Relaxed structures from a DFT study of Mg on C's site next to a vacancy of C in C (Fd-3m)

They can include metastable forms and reference structures, such as a clean host or a free molecule. Learned potentials proposed many of the starting structures, and made any amorphous part.

A periodic cell (C214Mg, charge +1, net moment 1 μB), relaxed in HSE06:
215
Lattice="0 0 10.6793 0 -10.6793 0 10.6793 0 0" pbc="T T T"
C 4.005 -10.234 0.445
C 5.781 -8.452 0.447
C 0.446 -6.671 0.446
C 4.007 -6.671 0.447
C 7.561 -6.67 0.448
C 2.226 -4.895 0.445
C 5.782 -4.895 0.447
C 9.344 -4.898 0.445
C 0.444 -3.122 0.441
C 4.003 -3.114 0.444
C 2.221 -1.331 0.44
C 5.783 -1.335 0.444
C 7.553 -10.227 0.45
C 2.236 -8.441 0.453
C 9.339 -8.436 0.457
C 7.553 -3.13 0.455
C 0.532 -10.141 0.565
C 9.262 -1.447 0.556
C 3.118 -9.342 1.338
C 1.336 -7.558 1.339
C 4.894 -7.562 1.337
C 3.116 -5.783 1.336
C 6.672 -5.783 1.337
C 10.235 -5.783 1.337
C 1.335 -4.005 1.334
C 4.893 -4.004 1.335
C 8.454 -4.009 1.337
C 3.111 -2.223 1.333
C 6.672 -2.226 1.336
C 10.241 -2.228 1.337
C 1.336 -0.441 1.343
C 4.893 -0.445 1.336
C 8.461 -0.437 1.339
C 6.66 -9.342 1.35
C 10.236 -9.327 1.356
C 8.451 -7.547 1.352
C 2.238 -10.229 2.242
C 5.778 -10.234 2.231
C 9.347 -10.231 2.237
C 4.007 -8.452 2.228
C 7.562 -8.451 2.231
C 0.45 -8.434 2.248
C 2.228 -6.67 2.227
C 5.784 -6.674 2.227
C 9.344 -6.666 2.234
C 0.446 -4.894 2.225
C 4.004 -4.894 2.225
C 7.561 -4.897 2.229
C 2.224 -3.113 2.223
C 5.781 -3.117 2.227
C 9.337 -3.132 2.241
C 0.444 -1.331 2.232
C 4.003 -1.335 2.224
C 7.553 -1.345 2.239
C 1.338 -9.34 3.122
C 4.893 -9.343 3.119
C 8.453 -9.342 3.12
C 3.116 -7.563 3.116
C 6.673 -7.563 3.119
C 10.234 -7.555 3.125
C 1.337 -5.782 3.115
C 4.894 -5.784 3.115
C 8.453 -5.782 3.12
C 3.115 -4.004 3.114
C 6.673 -4.005 3.115
C 10.237 -4.009 3.118
C 1.335 -2.225 3.114
C 4.893 -2.225 3.114
C 8.454 -2.228 3.119
C 3.119 -0.445 3.12
C 6.671 -0.442 3.119
C 10.235 -0.444 3.119
C 0.447 -10.233 4.008
C 4.007 -10.234 4.006
C 7.563 -10.234 4.007
C 2.229 -8.451 4.008
C 5.785 -8.454 4.007
C 9.345 -8.452 4.009
C 0.447 -6.669 4.008
C 4.006 -6.674 4.006
C 7.563 -6.675 4.007
C 2.226 -4.894 4.004
C 5.784 -4.896 4.006
C 9.343 -4.896 4.006
C 0.446 -3.116 4.004
C 4.004 -3.116 4.003
C 7.561 -3.119 4.007
C 2.226 -1.335 4.004
C 5.782 -1.338 4.005
C 9.344 -1.336 4.007
C 3.12 -9.343 4.893
C 6.674 -9.344 4.896
C 10.235 -9.343 4.895
C 1.338 -7.561 4.894
C 4.896 -7.564 4.896
C 8.454 -7.564 4.896
C 3.116 -5.784 4.894
C 6.674 -5.786 4.896
C 10.235 -5.782 4.892
C 1.337 -4.006 4.892
C 4.894 -4.006 4.894
C 8.453 -4.01 4.892
C 3.116 -2.226 4.892
C 6.672 -2.227 4.892
C 10.235 -2.228 4.892
C 1.338 -0.445 4.893
C 4.893 -0.445 4.892
C 8.453 -0.446 4.894
C 2.233 -10.235 5.777
C 5.78 -10.235 5.78
C 9.344 -10.234 5.783
C 0.448 -8.451 5.78
C 4.008 -8.454 5.785
C 7.566 -8.456 5.787
C 2.228 -6.675 5.784
C 5.786 -6.676 5.786
C 9.345 -6.669 5.779
C 0.447 -4.898 5.779
C 4.006 -4.896 5.784
C 7.563 -4.898 5.784
C 2.228 -3.118 5.78
C 5.784 -3.117 5.784
C 9.344 -3.124 5.775
C 0.446 -1.336 5.781
C 4.007 -1.338 5.781
C 7.561 -1.338 5.779
C 1.352 -9.341 6.657
C 4.895 -9.345 6.675
C 8.457 -9.347 6.674
C 3.119 -7.563 6.673
C 6.676 -7.567 6.676
C 10.236 -7.55 6.66
C 1.338 -5.784 6.671
C 4.896 -5.786 6.674
C 8.454 -5.786 6.674
C 3.116 -4.006 6.672
C 6.673 -4.009 6.672
C 10.234 -4.016 6.664
C 1.336 -2.23 6.668
C 4.894 -2.228 6.672
C 8.451 -2.242 6.656
C 3.12 -0.445 6.669
C 6.662 -0.446 6.661
C 10.233 -0.446 6.667
C 0.453 -10.229 7.548
C 0.45 -3.138 7.543
C 9.339 -1.348 7.546
C 4.006 -10.235 7.564
C 7.56 -10.24 7.558
C 2.23 -8.453 7.562
C 5.787 -8.457 7.566
C 9.348 -8.447 7.557
C 0.448 -6.67 7.561
C 4.008 -6.676 7.564
C 7.566 -6.677 7.566
C 2.229 -4.899 7.561
C 5.785 -4.898 7.563
C 9.345 -4.899 7.561
C 4.007 -3.119 7.561
C 7.562 -3.121 7.561
C 2.236 -1.344 7.551
C 5.781 -1.337 7.562
C 10.323 -9.242 8.351
C 1.338 -4.013 8.45
C 10.236 -2.247 8.437
C 8.364 -0.528 8.358
C 1.338 -0.444 8.449
C 3.115 -9.345 8.454
C 6.676 -9.348 8.457
C 4.895 -7.565 8.454
C 8.457 -7.564 8.457
C 1.352 -7.548 8.451
C 3.12 -5.783 8.453
C 6.674 -5.786 8.454
C 10.235 -5.785 8.453
C 4.893 -4.01 8.453
C 8.453 -4.01 8.452
C 3.118 -2.229 8.452
C 6.66 -2.241 8.451
C 4.894 -0.446 8.454
C 2.225 -10.237 9.347
C 5.784 -10.234 9.344
C 4.006 -8.454 9.345
C 0.453 -8.438 9.339
C 7.56 -8.449 9.349
C 2.233 -6.667 9.344
C 5.78 -6.67 9.345
C 9.344 -6.674 9.344
C 0.447 -4.899 9.342
C 4.007 -4.897 9.343
C 7.563 -4.898 9.344
C 2.238 -3.132 9.339
C 5.778 -3.122 9.343
C 9.347 -3.127 9.341
C 0.532 -1.455 9.251
C 4.005 -1.336 9.343
C 7.553 -1.341 9.337
Mg 9.791 -10.649 9.758
C 1.337 -9.34 10.233
C 4.894 -9.344 10.235
C 3.12 -7.559 10.234
C 6.662 -7.552 10.235
C 10.233 -7.557 10.235
C 1.338 -5.783 10.234
C 4.893 -5.783 10.234
C 8.453 -5.784 10.235
C 3.119 -4.01 10.234
C 6.671 -4.01 10.231
C 10.235 -4.009 10.233
C 1.336 -2.233 10.229
C 4.893 -2.227 10.234
C 8.461 -2.229 10.226
C 3.114 -0.446 10.235
C 6.671 -0.444 10.233
C 8.364 -9.248 10.317

A periodic cell (C214Mg), relaxed in HSE06:
215
Lattice="0 0 10.6793 0 -10.6793 0 10.6793 0 0" pbc="T T T"
C 4.005 -10.233 0.445
C 5.78 -8.452 0.448
C 2.241 -8.438 0.446
C 0.446 -6.672 0.445
C 4.007 -6.67 0.446
C 7.562 -6.67 0.448
C 2.225 -4.893 0.444
C 5.78 -4.897 0.446
C 9.344 -4.895 0.445
C 0.441 -3.113 0.44
C 4.003 -3.115 0.444
C 7.548 -3.131 0.446
C 2.223 -1.331 0.44
C 5.782 -1.336 0.445
C 7.55 -10.23 0.456
C 0.536 -10.149 0.535
C 9.34 -8.44 0.456
C 9.259 -1.425 0.535
C 3.119 -9.341 1.337
C 10.239 -9.333 1.349
C 1.337 -7.558 1.337
C 4.893 -7.562 1.337
C 3.115 -5.782 1.335
C 6.672 -5.783 1.337
C 10.234 -5.782 1.336
C 1.333 -4.001 1.332
C 4.892 -4.005 1.335
C 8.451 -4.009 1.337
C 3.111 -2.223 1.332
C 6.669 -2.227 1.337
C 10.227 -2.228 1.338
C 1.338 -0.437 1.338
C 4.892 -0.445 1.336
C 8.443 -0.45 1.349
C 6.659 -9.343 1.35
C 8.453 -7.549 1.35
C 2.237 -10.233 2.236
C 5.776 -10.234 2.233
C 9.344 -10.234 2.229
C 4.006 -8.452 2.227
C 7.562 -8.452 2.23
C 0.447 -8.438 2.24
C 2.226 -6.67 2.226
C 5.784 -6.674 2.226
C 9.344 -6.666 2.233
C 0.445 -4.893 2.224
C 4.003 -4.893 2.225
C 7.562 -4.896 2.227
C 2.223 -3.112 2.222
C 5.78 -3.116 2.226
C 9.343 -3.127 2.236
C 0.441 -1.331 2.222
C 4.003 -1.335 2.224
C 7.548 -1.337 2.24
C 1.338 -9.341 3.119
C 4.892 -9.343 3.119
C 8.454 -9.344 3.117
C 3.115 -7.563 3.115
C 6.673 -7.563 3.118
C 10.235 -7.556 3.123
C 1.336 -5.782 3.114
C 4.894 -5.784 3.115
C 8.453 -5.782 3.119
C 3.113 -4.003 3.113
C 6.673 -4.005 3.115
C 10.233 -4.009 3.118
C 1.333 -2.223 3.111
C 4.892 -2.226 3.114
C 8.451 -2.227 3.119
C 3.119 -0.444 3.118
C 6.666 -0.445 3.123
C 10.234 -0.445 3.114
C 0.446 -10.233 4.005
C 4.007 -10.234 4.006
C 7.563 -10.235 4.007
C 2.228 -8.452 4.006
C 5.785 -8.454 4.007
C 9.345 -8.453 4.007
C 0.446 -6.67 4.007
C 4.006 -6.674 4.005
C 7.564 -6.675 4.007
C 2.225 -4.893 4.003
C 5.784 -4.896 4.005
C 9.344 -4.897 4.006
C 0.445 -3.115 4.002
C 4.003 -3.115 4.003
C 7.562 -3.118 4.006
C 2.225 -1.335 4.002
C 5.78 -1.336 4.007
C 9.344 -1.336 4.005
C 3.12 -9.343 4.892
C 6.675 -9.345 4.896
C 10.235 -9.344 4.894
C 1.338 -7.562 4.893
C 4.896 -7.564 4.895
C 8.455 -7.565 4.896
C 3.116 -5.784 4.893
C 6.674 -5.786 4.895
C 10.235 -5.783 4.892
C 1.336 -4.005 4.891
C 4.894 -4.006 4.893
C 8.453 -4.01 4.892
C 3.115 -2.226 4.891
C 6.672 -2.228 4.893
C 10.234 -2.227 4.891
C 1.337 -0.445 4.891
C 4.893 -0.446 4.892
C 8.454 -0.446 4.894
C 2.234 -10.234 5.775
C 5.781 -10.236 5.78
C 9.345 -10.235 5.784
C 0.448 -8.452 5.78
C 4.008 -8.454 5.784
C 7.567 -8.457 5.788
C 2.227 -6.674 5.783
C 5.786 -6.676 5.785
C 9.346 -6.67 5.78
C 0.446 -4.897 5.779
C 4.006 -4.896 5.783
C 7.564 -4.898 5.784
C 2.226 -3.116 5.78
C 5.784 -3.117 5.783
C 9.344 -3.124 5.775
C 0.446 -1.336 5.781
C 4.007 -1.336 5.779
C 7.562 -1.338 5.78
C 1.351 -9.343 6.658
C 4.897 -9.345 6.674
C 8.459 -9.349 6.676
C 3.119 -7.563 6.673
C 6.677 -7.567 6.676
C 10.236 -7.553 6.662
C 1.338 -5.783 6.671
C 4.896 -5.786 6.674
C 8.455 -5.787 6.674
C 3.116 -4.005 6.672
C 6.673 -4.009 6.673
C 10.235 -4.013 6.665
C 1.337 -2.227 6.668
C 4.893 -2.228 6.671
C 8.453 -2.241 6.658
C 3.123 -0.445 6.665
C 6.663 -0.447 6.662
C 10.235 -0.445 6.669
C 0.457 -10.23 7.549
C 0.447 -3.131 7.548
C 2.241 -1.337 7.548
C 9.34 -1.347 7.549
C 4.008 -10.235 7.562
C 7.561 -10.242 7.561
C 2.231 -8.452 7.562
C 5.788 -8.457 7.566
C 9.352 -8.451 7.56
C 0.448 -6.67 7.561
C 4.008 -6.675 7.563
C 7.567 -6.678 7.566
C 2.228 -4.896 7.561
C 5.785 -4.898 7.563
C 9.345 -4.898 7.562
C 4.006 -3.118 7.561
C 7.562 -3.121 7.562
C 5.78 -1.338 7.561
C 10.32 -9.254 8.363
C 10.239 -2.24 8.442
C 8.364 -0.53 8.364
C 1.35 -0.45 8.442
C 3.118 -9.344 8.453
C 6.677 -9.349 8.458
C 4.897 -7.565 8.454
C 8.459 -7.567 8.458
C 1.351 -7.549 8.452
C 3.12 -5.782 8.453
C 6.675 -5.787 8.454
C 10.235 -5.784 8.453
C 1.338 -4.009 8.451
C 4.892 -4.01 8.453
C 8.454 -4.008 8.453
C 3.119 -2.227 8.451
C 6.659 -2.241 8.452
C 4.894 -0.446 8.453
C 2.23 -10.234 9.344
C 5.785 -10.235 9.344
C 4.008 -8.453 9.344
C 0.457 -8.44 9.339
C 2.234 -6.666 9.343
C 5.781 -6.67 9.345
C 9.345 -6.675 9.344
C 0.446 -4.895 9.343
C 4.007 -4.897 9.343
C 7.563 -4.898 9.344
C 2.237 -3.127 9.342
C 5.776 -3.124 9.343
C 9.344 -3.12 9.344
C 0.536 -1.425 9.258
C 4.005 -1.336 9.343
C 7.55 -1.347 9.339
C 7.561 -8.451 9.352
Mg 9.79 0 9.789
C 1.35 -9.333 10.238
C 4.894 -9.344 10.235
C 3.123 -7.556 10.234
C 6.663 -7.553 10.235
C 10.235 -7.56 10.234
C 1.337 -5.782 10.234
C 4.893 -5.783 10.234
C 8.454 -5.784 10.235
C 3.119 -4.009 10.232
C 6.666 -4.013 10.234
C 10.234 -4.005 10.233
C 1.338 -2.228 10.226
C 4.892 -2.227 10.234
C 8.443 -2.24 10.238
C 3.115 -0.445 10.233
C 6.67 -0.445 10.234
C 8.364 -9.254 10.319

A periodic cell (C214Mg, net moment 2 μB), relaxed in HSE06:
215
Lattice="0 0 10.6793 0 -10.6793 0 10.6793 0 0" pbc="T T T"
C 4.006 -10.25 0.428
C 0.443 -10.237 0.437
C 7.566 -10.237 0.441
C 2.225 -8.455 0.438
C 5.795 -8.455 0.432
C 9.336 -8.455 0.435
C 0.429 -6.674 0.428
C 4.001 -6.678 0.445
C 7.563 -6.675 0.444
C 2.224 -4.884 0.432
C 5.782 -4.897 0.446
C 9.341 -4.894 0.443
C 0.443 -3.114 0.441
C 4.004 -3.117 0.444
C 7.563 -3.116 0.443
C 2.224 -1.343 0.435
C 5.786 -1.339 0.443
C 9.344 -1.336 0.442
C 3.122 -9.354 1.319
C 6.678 -9.347 1.331
C 10.219 -9.346 1.317
C 1.326 -7.557 1.319
C 4.895 -7.573 1.33
C 8.452 -7.565 1.332
C 3.106 -5.784 1.33
C 6.671 -5.787 1.336
C 10.229 -5.783 1.331
C 1.332 -4.001 1.331
C 4.892 -4.009 1.336
C 8.452 -4.005 1.333
C 3.115 -2.228 1.332
C 6.674 -2.227 1.333
C 10.232 -2.226 1.331
C 1.333 -0.461 1.317
C 4.897 -0.45 1.331
C 8.453 -0.448 1.331
C 4.082 -8.529 2.138
C 2.152 -6.599 2.139
C 2.221 -10.249 2.212
C 5.799 -10.249 2.222
C 9.34 -10.237 2.22
C 0.431 -8.459 2.212
C 7.565 -8.456 2.223
C 5.782 -6.68 2.227
C 9.342 -6.674 2.223
C 0.43 -4.88 2.222
C 3.999 -4.897 2.227
C 7.563 -4.895 2.224
C 2.224 -3.115 2.223
C 5.784 -3.117 2.224
C 9.34 -3.113 2.222
C 0.443 -1.339 2.22
C 4.005 -1.338 2.223
C 7.567 -1.34 2.222
C 1.24 -9.44 3.026
C 4.906 -9.355 3.107
C 8.454 -9.345 3.112
C 6.675 -7.565 3.114
C 10.23 -7.564 3.113
C 1.324 -5.773 3.107
C 4.9 -5.78 3.119
C 8.452 -5.783 3.114
C 3.114 -4.005 3.114
C 6.68 -4 3.114
C 10.226 -3.997 3.113
C 1.334 -2.225 3.112
C 4.897 -2.227 3.114
C 8.453 -2.227 3.113
C 6.683 -0.453 3.113
C 10.222 -0.458 3.112
C 3.115 -0.45 3.113
Mg 2.675 -8.004 3.561
C 0.441 -10.238 3.997
C 4.018 -10.249 4.008
C 7.567 -10.236 4.003
C 5.789 -8.455 4.002
C 9.344 -8.454 4.003
C 0.431 -6.662 4.007
C 7.565 -6.674 4.004
C 2.224 -4.89 4.002
C 5.8 -4.88 4.007
C 9.336 -4.886 4.004
C 0.443 -3.112 4.003
C 4.005 -3.114 4.004
C 7.567 -3.113 4.004
C 2.225 -1.335 4.003
C 5.794 -1.343 4.004
C 9.34 -1.339 4.002
C 4.122 -6.557 4.118
C 6.677 -9.345 4.894
C 10.236 -9.34 4.89
C 4.912 -7.562 4.908
C 8.454 -7.564 4.894
C 3.117 -5.767 4.908
C 6.681 -5.781 4.897
C 10.218 -5.769 4.895
C 1.334 -4.002 4.894
C 4.898 -3.999 4.897
C 8.453 -4 4.895
C 3.116 -2.225 4.894
C 6.68 -2.227 4.895
C 10.235 -2.223 4.893
C 4.911 -0.461 4.895
C 1.339 -0.443 4.89
C 8.456 -0.445 4.893
C 3.198 -9.433 4.981
C 1.246 -7.481 4.981
C 2.233 -10.238 5.787
C 5.791 -10.237 5.785
C 9.348 -10.232 5.781
C 4.014 -8.461 5.798
C 7.567 -8.454 5.785
C 0.442 -8.447 5.787
C 2.219 -6.665 5.798
C 5.804 -6.67 5.803
C 9.34 -6.671 5.786
C 0.443 -4.889 5.785
C 4.009 -4.876 5.803
C 7.567 -4.891 5.787
C 2.225 -3.112 5.785
C 5.788 -3.112 5.787
C 9.345 -3.112 5.784
C 0.447 -1.332 5.781
C 4.008 -1.339 5.786
C 7.568 -1.334 5.784
C 1.339 -9.34 6.671
C 4.911 -9.347 6.689
C 8.456 -9.344 6.673
C 3.115 -7.565 6.679
C 6.684 -7.565 6.683
C 10.223 -7.563 6.685
C 1.333 -5.768 6.689
C 4.898 -5.781 6.682
C 8.454 -5.782 6.677
C 3.115 -3.995 6.683
C 6.676 -4.004 6.676
C 10.233 -4 6.675
C 1.335 -2.223 6.673
C 4.897 -2.226 6.677
C 8.456 -2.223 6.674
C 3.116 -0.457 6.685
C 6.679 -0.446 6.675
C 10.237 -0.443 6.671
C 0.447 -10.232 7.56
C 4.008 -10.237 7.568
C 7.567 -10.235 7.563
C 2.225 -8.454 7.564
C 5.793 -8.455 7.572
C 9.34 -8.453 7.567
C 0.443 -6.672 7.568
C 4.005 -6.674 7.567
C 7.568 -6.673 7.569
C 2.224 -4.886 7.572
C 5.787 -4.892 7.569
C 9.344 -4.893 7.564
C 0.444 -3.112 7.563
C 4.006 -3.112 7.569
C 7.566 -3.114 7.564
C 2.226 -1.339 7.567
C 5.787 -1.335 7.564
C 9.346 -1.333 7.562
C 3.116 -9.345 8.454
C 6.679 -9.346 8.456
C 10.234 -9.344 8.451
C 1.334 -7.564 8.454
C 4.897 -7.565 8.456
C 8.453 -7.564 8.455
C 3.115 -5.783 8.456
C 6.675 -5.784 8.457
C 10.232 -5.782 8.455
C 1.334 -4 8.456
C 4.895 -4.004 8.457
C 8.454 -4.004 8.454
C 3.115 -2.226 8.455
C 6.676 -2.225 8.454
C 10.234 -2.224 8.452
C 1.335 -0.445 8.451
C 4.897 -0.448 8.455
C 8.456 -0.445 8.452
C 2.225 -10.236 9.34
C 5.787 -10.237 9.342
C 9.345 -10.235 9.34
C 0.443 -8.454 9.34
C 4.005 -8.456 9.343
C 7.566 -8.455 9.342
C 2.224 -6.674 9.343
C 5.785 -6.675 9.345
C 9.34 -6.673 9.341
C 0.443 -4.892 9.342
C 4.005 -4.895 9.345
C 7.564 -4.894 9.345
C 2.224 -3.113 9.342
C 5.785 -3.116 9.345
C 9.344 -3.114 9.343
C 0.444 -1.335 9.34
C 4.006 -1.34 9.341
C 7.565 -1.336 9.343
C 1.334 -9.345 10.23
C 4.897 -9.348 10.229
C 8.452 -9.346 10.228
C 3.114 -7.565 10.233
C 6.678 -7.566 10.229
C 10.226 -7.564 10.225
C 1.332 -5.783 10.229
C 4.892 -5.787 10.236
C 8.452 -5.784 10.234
C 3.113 -4.001 10.229
C 6.673 -4.006 10.235
C 10.232 -4.004 10.233
C 1.334 -2.227 10.228
C 4.895 -2.228 10.234
C 8.454 -2.226 10.232
C 3.115 -0.454 10.225
C 6.675 -0.447 10.233
C 10.233 -0.446 10.229

A periodic cell (C214Mg, charge -1, net moment 1 μB), relaxed in HSE06:
215
Lattice="0 0 10.6793 0 -10.6793 0 10.6793 0 0" pbc="T T T"
C 5.694 -8.404 0.35
C 0.445 -10.233 0.446
C 3.998 -10.231 0.436
C 2.224 -8.453 0.442
C 9.359 -8.441 0.444
C 0.454 -6.665 0.444
C 3.995 -6.667 0.443
C 7.562 -6.684 0.447
C 2.223 -4.892 0.443
C 5.785 -4.898 0.443
C 9.345 -4.894 0.445
C 0.448 -3.118 0.446
C 3.997 -3.124 0.443
C 7.563 -3.113 0.446
C 2.221 -1.337 0.443
C 5.773 -1.344 0.437
C 9.344 -1.331 0.458
Mg 7.102 -9.742 0.907
C 3.115 -9.345 1.331
C 10.24 -9.344 1.337
C 1.339 -7.563 1.334
C 4.895 -7.574 1.31
C 3.112 -5.781 1.329
C 6.676 -5.793 1.333
C 10.245 -5.775 1.337
C 1.337 -4.005 1.334
C 4.895 -4.009 1.333
C 8.454 -4.006 1.335
C 3.107 -2.234 1.333
C 6.675 -2.225 1.334
C 10.244 -2.234 1.336
C 4.88 -0.454 1.335
C 1.335 -0.446 1.335
C 8.47 -7.559 1.354
C 8.537 -0.516 1.421
C 2.225 -10.235 2.223
C 9.364 -10.237 2.246
C 0.45 -8.453 2.226
C 4.011 -8.459 2.214
C 2.229 -6.675 2.222
C 5.795 -6.693 2.214
C 9.363 -6.661 2.223
C 0.451 -4.891 2.225
C 4.008 -4.9 2.222
C 7.566 -4.898 2.224
C 2.224 -3.12 2.224
C 5.786 -3.117 2.223
C 9.346 -3.118 2.227
C 3.989 -1.351 2.223
C 0.45 -1.337 2.229
C 7.572 -1.344 2.236
C 5.685 -10.333 2.324
C 7.659 -8.404 2.315
C 4.894 -9.351 3.115
C 1.34 -9.345 3.116
C 8.487 -9.327 3.145
C 3.121 -7.568 3.109
C 6.699 -7.574 3.114
C 10.244 -7.562 3.119
C 1.34 -5.785 3.114
C 4.902 -5.795 3.107
C 8.459 -5.783 3.116
C 3.118 -4.009 3.113
C 6.676 -4.009 3.114
C 10.238 -4.006 3.116
C 1.338 -2.228 3.116
C 4.894 -2.23 3.115
C 8.456 -2.239 3.13
C 6.674 -0.454 3.129
C 3.111 -0.448 3.115
C 10.254 -0.445 3.132
C 0.457 -10.235 4.016
C 3.994 -10.235 4.015
C 7.573 -10.231 4.011
C 2.229 -8.454 4.003
C 5.795 -8.459 3.998
C 9.372 -8.457 4.031
C 0.452 -6.673 4.005
C 4.01 -6.679 3.999
C 7.566 -6.667 4.014
C 2.228 -4.896 4.003
C 5.787 -4.9 4.001
C 9.347 -4.894 4.006
C 0.446 -3.115 4.006
C 4.005 -3.12 4.003
C 7.566 -3.124 4.012
C 5.786 -1.351 4.02
C 2.225 -1.338 4.006
C 9.349 -1.336 4.011
C 3.112 -9.345 4.897
C 6.678 -9.345 4.893
C 10.251 -9.342 4.91
C 1.34 -7.564 4.894
C 4.9 -7.568 4.888
C 8.462 -7.562 4.9
C 3.119 -5.787 4.89
C 6.68 -5.781 4.897
C 10.238 -5.784 4.894
C 1.337 -4.006 4.894
C 4.896 -4.009 4.891
C 8.457 -4.007 4.899
C 3.116 -2.227 4.893
C 6.676 -2.234 4.902
C 10.236 -2.226 4.899
C 1.339 -0.446 4.899
C 4.894 -0.448 4.898
C 8.457 -0.445 4.899
C 2.224 -10.235 5.785
C 5.786 -10.235 5.783
C 9.349 -10.234 5.789
C 0.454 -8.454 5.789
C 4.006 -8.454 5.78
C 7.567 -8.453 5.784
C 2.228 -6.674 5.781
C 5.787 -6.675 5.78
C 9.348 -6.671 5.786
C 0.446 -4.894 5.785
C 4.006 -4.896 5.781
C 7.565 -4.892 5.786
C 2.225 -3.116 5.784
C 5.784 -3.12 5.785
C 9.345 -3.114 5.787
C 0.445 -1.335 5.787
C 4.003 -1.338 5.784
C 7.566 -1.337 5.787
C 1.337 -9.343 6.672
C 4.893 -9.345 6.669
C 8.456 -9.343 6.674
C 3.115 -7.564 6.669
C 6.675 -7.563 6.67
C 10.238 -7.561 6.673
C 1.336 -5.784 6.673
C 4.895 -5.785 6.669
C 8.456 -5.779 6.672
C 3.115 -4.006 6.672
C 6.675 -4.005 6.672
C 10.235 -4.003 6.676
C 1.334 -2.225 6.675
C 4.893 -2.228 6.671
C 8.454 -2.225 6.677
C 3.11 -0.446 6.67
C 6.674 -0.446 6.673
C 10.234 -0.445 6.677
C 0.449 -10.233 7.56
C 3.993 -10.235 7.552
C 7.563 -10.233 7.564
C 2.22 -8.454 7.555
C 5.783 -8.453 7.559
C 9.347 -8.45 7.56
C 0.445 -6.672 7.564
C 4.004 -6.673 7.557
C 7.565 -6.665 7.555
C 2.224 -4.894 7.563
C 5.784 -4.891 7.558
C 9.344 -4.891 7.565
C 0.443 -3.113 7.566
C 4.003 -3.115 7.563
C 7.562 -3.118 7.561
C 2.222 -1.335 7.564
C 5.78 -1.337 7.559
C 9.341 -1.332 7.569
C 3.099 -9.342 8.437
C 6.671 -9.344 8.448
C 10.246 -9.342 8.443
C 1.335 -7.561 8.45
C 4.89 -7.562 8.444
C 8.454 -7.549 8.438
C 6.672 -5.775 8.443
C 6.673 -2.234 8.444
C 4.877 -0.445 8.434
C 3.114 -5.784 8.451
C 10.235 -5.78 8.454
C 1.333 -4.003 8.453
C 4.892 -4.006 8.451
C 8.453 -4.002 8.456
C 3.11 -2.226 8.452
C 10.231 -2.222 8.458
C 1.332 -0.445 8.454
C 8.448 -0.439 8.458
C 2.22 -10.234 9.339
C 5.763 -10.237 9.325
C 9.346 -10.224 9.342
C 0.449 -8.45 9.342
C 3.978 -8.457 9.316
C 7.565 -8.441 9.329
C 2.223 -6.671 9.341
C 5.786 -6.661 9.325
C 9.345 -6.669 9.343
C 0.444 -4.891 9.344
C 4.003 -4.894 9.341
C 7.563 -4.894 9.343
C 2.222 -3.114 9.343
C 5.781 -3.118 9.342
C 9.34 -3.109 9.348
C 0.44 -1.332 9.347
C 3.998 -1.336 9.34
C 7.551 -1.331 9.344
C 8.545 -9.254 10.143
C 1.335 -9.343 10.233
C 4.864 -9.327 10.202
C 3.109 -7.562 10.226
C 6.655 -7.559 10.218
C 10.25 -7.549 10.234
C 1.337 -5.779 10.232
C 4.893 -5.783 10.229
C 8.452 -5.787 10.236
C 3.11 -4.007 10.232
C 6.673 -4.006 10.234
C 10.232 -4.002 10.235
C 1.332 -2.225 10.234
C 4.879 -2.238 10.233
C 8.448 -2.217 10.24
C 6.588 -0.516 10.151
C 3.11 -0.445 10.231
C 10.23 -0.439 10.24
